Simulation summary

A (100) slab of SrInAlTe$_{4}$ (film thickness ~12 Å, plane indexed on the ordered lattice, S replacing the outermost Te atoms) was studied in DFT-r2SCAN, where its electron affinity equals 3.97 eV.